DFT results

CaY₆Se₈ [Fm3̄m], V_Se⁰ center (6-fold site), 60-atom cell; PBEsol (remark: doubtful); density of states within about 0.4 eV of the Fermi level 0.354 states/eV per atom
SrAuSi [P-3m1], Ba substituting for Sr, 1 in 18; r²SCAN+SOC; density of states within about 0.4 eV of the Fermi level 0.545 states/eV per atom
Zr₅Ti₃N₄ [Pmm2], V_N⁰ center (site 3 of 4), 36-atom cell; HISS; density of states within about 0.4 eV of the Fermi level 0.413 states/eV per atom
tetraberyllium boride (Be₄B) [P4/nmm], Zn_Be center (11-fold site), 12.5% Zn; PBEsol; density of states within about 0.4 eV of the Fermi level 0.103 states/eV per atom